First-principles data

When a nearest-neighbor La<sub>Zr</sub>–V<sub>O</sub> pair in monoclinic ZrO<sub>2</sub> in No. 14 (charge 0, spin 1/2, on the O site with 3 Zr at a mean 2.09 Å, about C1 symmetry, nucleus: Zr with 6 O at 2.03 to 2.28 Å, with the most spin) is calculated with DD-PBE0 on HSE06 geometries (remark: not checked against measurements; the sign means little, as η is near 1), the ⁹¹Zr quadrupole coupling constant C<sub>Q</sub> is 45.8 MHz.